crystal & symmetry & system & functional & result \\
\hline
MgZr$_{3}$As & #221 & - & DFT-r2SCAN & density of states within about 0.2 eV of the Fermi level 0.703 states/eV per atom; shear modulus (Hill average) 41.95 GPa; Young's modulus (Hill average) 109.1 GPa; elastic constant C11 226.1 GPa; elastic constant C12 23.52 GPa; elastic constant C44 21.02 GPa \\
In$_{5}$P$_{2}$Bi$_{2}$Sb & #5 & - & DFT-r2SCAN & mean distance from the Bi site to its 4 nearest neighbours 2.895 Å \\
Ti$_{3}$V$_{2}$Hf$_{3}$ & #71 & at 4 GPa & WC & density of states within about 0.2 eV of the Fermi level 1.798 states/eV per atom \\
CaLaSe$_{2}$ & #123 & +0.75% biaxial strain in the (001) plane & HSEsol+SOC & volume 26.9 Å³/atom \\